Calculated properties

crystal, space group, functional, remark, λep, electron mean free path (EMFP) at 300 K [nm]
orthorhombic LiZr3, Pmmn, DFT (PBEsol), doubtful, 1.023, 1.349
orthorhombic RuTa3, Immm, DFT (PBEsol), -, 0.368, 10.22